Computed values

compound & symmetry & system & functional & result \\
\hline
trigonal ReAu11Bi6Sb12Te6(20-21) surface & P3, #143 & - & r²SCAN & surface energy 0.47 J/m² \\
monoclinic Bi(IO3)3 & P21/c, #14 & - & r²SCAN & bulk modulus 31 GPa \\
tetragonal NaBiS2 & P41212, #92 & neutral vacancy on the Bi sublattice (V_Bi), Bi-rich limit & r²SCAN+rVV10 & defect formation energy 3.46 eV \\
AlTe & P-6m2 & - & HSE06+D3 & calculated least direct gap 2.51 eV; calculated band gap with spin-orbit coupling 1.13 eV; density 4.37 g/cm³; energy above competing phases 16 meV/atom \\
tetragonal Zr2Si(321) surface & I4/mcm, #140 & - & r²SCAN & surface energy 2.24 J/m² \\
Li2SrLaMgScN4 & P21 & - & r²SCAN & density 4.21 g/cm³; energy above competing phases 32 meV/atom; cohesive energy 4.50 eV/atom \\
monoclinic NaAgAl2O4 & Pc, #7 & - & HSE06 & calculated band gap 3.26 eV \\
In2AsP & I-42d & - & HSE06 & calculated least direct gap 0.84 eV; calculated band gap with spin-orbit coupling 0.76 eV; density 5.15 g/cm³; energy above competing phases 4 meV/atom \\